rev-vdW-DF2 run on the reaction Ru(C6H6)(chd)* + O* → Ru(cyclo[CCHCHCHCHCH])(chd)* + OH* on Ru(10-15), chd: 1,3-cyclohexadiene finished: C-H distance in the transition state (breaking bond) = 1.46 Å, H-O distance in the transition state (forming bond) = 1.28 Å, magnitude of the transition state's imaginary frequency (rigid slab) = 1671 cm-1, net Bader charge on the adsorbate in the transition state = -1.21 e, zero-point correction to the forward barrier = -0.16 eV